First-principles data

Calculations on RhPdSb (space group P4/nmm) with derived from the RPA on a second structure type (on r²SCAN's orbitals) yield an abs(E<sub>RPA</sub> − E<sub>RPA</sub>(half-Heusler)) of 159 meV/atom. Calculations on MgCuAs (space group P4/nmm) with derived from the RPA on a second structure type (on r²SCAN's orbitals) yield an abs(E<sub>RPA</sub> − E<sub>RPA</sub>(half-Heusler)) of 46 meV/atom.